{"formula": "Ba3MgO", "sg": "Pm-3m", "case": "(100)-oriented surface, Ba2O termination above BaMg and, on the other side, BaMg termination above Ba2O", "xc": "r2SCAN+rVV10", "surface energy γ̄ (mean of top and bottom surfaces) [J m-2]": 0.48, "mean direction-averaged surface stress (tensile positive) [N/m]": 0.7}
{"formula": "CaF8LiU", "sg": "I-4", "case": "(112)-oriented surface, F termination above F and F", "xc": "r2SCAN+U", "surface energy γ̄ (mean of top and bottom surfaces) [J m-2]": 0.43, "mean direction-averaged surface stress (tensile positive) [N/m]": 0.3}
{"formula": "IrNiTi2", "sg": "Fm-3m", "case": "(100)-oriented surface, NiIr termination above 2 Ti and, on the other side, 2 Ti termination above NiIr", "xc": "r2SCAN meta-GGA", "surface energy γ̄ (mean of top and bottom surfaces) [J m-2]": 2.54, "mean direction-averaged surface stress (tensile positive) [N/m]": 2.0}
{"formula": "Y5Zr3N8", "sg": "R-3m", "case": "(10-11) surface, ending in half a plane of Y2Zr2 over 4 N", "xc": "r2SCAN meta-GGA", "surface energy γ̄ (mean of top and bottom surfaces) [J m-2]": 2.69, "mean direction-averaged surface stress (tensile positive) [N/m]": -0.8}
{"formula": "Fe5Al2Si", "sg": "I4/mmm", "case": "(101) surface, ending in half a plane of Fe over Si and, on the other side, ending in half a plane of Fe over Al, Fe and Fe", "xc": "r2SCAN meta-GGA", "surface energy γ̄ (mean of top and bottom surfaces) [J m-2]": 2.15, "mean direction-averaged surface stress (tensile positive) [N/m]": 1.5}
{"formula": "GeMnNb", "sg": "P-62m", "case": "(11-21)-oriented surface, MnGe termination above Nb and, on the other side, 2 Ge termination above 2 Nb", "xc": "r2SCAN meta-GGA", "surface energy γ̄ (mean of top and bottom surfaces) [J m-2]": 1.82, "mean direction-averaged surface stress (tensile positive) [N/m]": 1.6}
{"formula": "MgZnS2", "sg": "Pmc21", "case": "(100) surface, ending in ZnS over MgS and, on the other side, ending in MgS over ZnS", "xc": "r2SCAN meta-GGA", "surface energy γ̄ (mean of top and bottom surfaces) [J m-2]": 0.56, "mean direction-averaged surface stress (tensile positive) [N/m]": 0.2}
{"formula": "GeSiTi2Zr2", "sg": "P4mm", "case": "(100)-oriented surface, ZrTiSi termination above ZrTiGe and, on the other side, ZrTiGe termination above ZrTiSi", "xc": "r2SCAN meta-GGA", "surface energy γ̄ (mean of top and bottom surfaces) [J m-2]": 2.19, "mean direction-averaged surface stress (tensile positive) [N/m]": 2.2}
{"formula": "F5SVZn", "sg": "P-1", "case": "(010)-oriented surface, 2 F (out of 3 F) termination above V and, on the other side, F (out of 3 F) termination above S", "xc": "r2SCAN meta-GGA", "surface energy γ̄ (mean of top and bottom surfaces) [J m-2]": 0.28, "mean direction-averaged surface stress (tensile positive) [N/m]": 0.1}
{"formula": "BiIn2LaSe4", "sg": "P2/m", "case": "(10-1)-oriented surface, Se termination above LaIn and, on the other side, Se termination above BiIn", "xc": "r2SCAN+rVV10", "surface energy γ̄ (mean of top and bottom surfaces) [J m-2]": 0.39, "mean direction-averaged surface stress (tensile positive) [N/m]": 0.2}
{"formula": "Ca9Bi3N2", "sg": "P-3m1", "case": "(10-10) surface, ending in CaBi over 2 Ca and, on the other side, ending in 2 Ca over CaBiN, 2 Ca and CaBiN", "xc": "r2SCAN+rVV10", "surface energy γ̄ (mean of top and bottom surfaces) [J m-2]": 0.78, "mean direction-averaged surface stress (tensile positive) [N/m]": 0.7}
{"formula": "L21 Au2InSm", "case": "(111)-oriented surface, In termination above Au and, on the other side, Au termination above Sm", "xc": "r2SCAN meta-GGA", "surface energy γ̄ (mean of top and bottom surfaces) [J m-2]": 1.06, "mean direction-averaged surface stress (tensile positive) [N/m]": 1.4}
{"formula": "Bi2C3O9", "sg": "I2_13", "case": "(110)-oriented surface, half a layer of CO termination above O", "xc": "r2SCAN meta-GGA", "surface energy γ̄ (mean of top and bottom surfaces) [J m-2]": 0.38, "filled surface-state position with respect to the VB maximum [eV]": 0.13, "unoccupied surface-state position below the conduction band edge [eV]": 0.12, "mean direction-averaged surface stress (tensile positive) [N/m]": -0.1}
{"formula": "Al6CoSi2", "sg": "P-62m", "case": "(11-20)-oriented surface, 2 Al termination above CoSi2 and, on the other side, Al termination above 2 Al, Al and CoSi2", "xc": "r2SCAN meta-GGA", "surface energy γ̄ (mean of top and bottom surfaces) [J m-2]": 1.25, "mean direction-averaged surface stress (tensile positive) [N/m]": 1.5}
{"formula": "Ga4Mn", "sg": "Im-3m", "case": "(110)-oriented surface, 2 Ga termination above MnGa2 and, on the other side, MnGa2 termination above 2 Ga", "xc": "r2SCAN meta-GGA", "surface energy γ̄ (mean of top and bottom surfaces) [J m-2]": 1.34, "mean direction-averaged surface stress (tensile positive) [N/m]": -0.1}
{"formula": "MoP4", "sg": "C2/c", "case": "(110)-oriented surface, 2 P termination above P and, on the other side, P termination above P and MoP", "xc": "r2SCAN meta-GGA", "surface energy γ̄ (mean of top and bottom surfaces) [J m-2]": 1.35, "mean direction-averaged surface stress (tensile positive) [N/m]": 1.5}
{"formula": "NdNi4Cd", "sg": "F-43m", "case": "(311) surface, ending in half a plane of Ni over Nd and, on the other side, ending in half a plane of Ni over Cd", "xc": "r2SCAN meta-GGA", "surface energy γ̄ (mean of top and bottom surfaces) [J m-2]": 1.66, "mean direction-averaged surface stress (tensile positive) [N/m]": 2.0}
{"formula": "HfZr3O8", "sg": "I-42m", "case": "(001) surface, ending in 2 O over HfZr and, on the other side, ending in 2 O over 2 Zr", "xc": "r2SCAN meta-GGA", "surface energy γ̄ (mean of top and bottom surfaces) [J m-2]": 1.42, "filled surface-state position with respect to the VB maximum [eV]": 0.69, "unoccupied surface-state position below the conduction band edge [eV]": 0.20, "mean direction-averaged surface stress (tensile positive) [N/m]": 2.3}
{"formula": "Nd10Au3As8O10", "sg": "I4/m", "case": "(213) surface, ending in As over Au and, on the other side, ending in As over 5 O", "xc": "r2SCAN meta-GGA", "surface energy γ̄ (mean of top and bottom surfaces) [J m-2]": 0.85, "mean direction-averaged surface stress (tensile positive) [N/m]": 1.5}
{"formula": "Sr3Cd8Ge4", "sg": "I4/mmm", "case": "(001) surface, ending in Sr over Ge and, on the other side, ending in Cd over 2 Cd", "xc": "r2SCAN meta-GGA", "surface energy γ̄ (mean of top and bottom surfaces) [J m-2]": 0.82, "mean direction-averaged surface stress (tensile positive) [N/m]": 0.4}
{"formula": "La5Pb3", "sg": "P6_3/mcm", "case": "(10-10)-oriented surface, LaPb termination above La and, on the other side, La termination above La and Pb", "xc": "r2SCAN meta-GGA", "surface energy γ̄ (mean of top and bottom surfaces) [J m-2]": 0.79, "mean direction-averaged surface stress (tensile positive) [N/m]": 0.6}
{"formula": "La5Gd3O12", "sg": "P1", "case": "(01-1) surface, ending in LaO2 over LaGdO2 and O and, on the other side, ending in O over La2GdO3", "xc": "r2SCAN meta-GGA", "surface energy γ̄ (mean of top and bottom surfaces) [J m-2]": 0.98, "filled surface-state position with respect to the VB maximum [eV]": 0.20, "unoccupied surface-state position below the conduction band edge [eV]": 0.46, "mean direction-averaged surface stress (tensile positive) [N/m]": 0.3}
{"formula": "RhSb2Y6", "sg": "P-62m", "case": "(0001)-oriented surface, Y3Rh termination above Y3Sb2 and, on the other side, Y3Sb2 termination above Y3Rh", "xc": "r2SCAN+rVV10", "surface energy γ̄ (mean of top and bottom surfaces) [J m-2]": 1.29, "mean direction-averaged surface stress (tensile positive) [N/m]": 1.2}
{"formula": "Co2InY2", "sg": "Cmmm", "case": "(010)-oriented surface, Y termination above Co and, on the other side, In termination above Y", "xc": "r2SCAN meta-GGA", "surface energy γ̄ (mean of top and bottom surfaces) [J m-2]": 1.14, "mean direction-averaged surface stress (tensile positive) [N/m]": 0.7}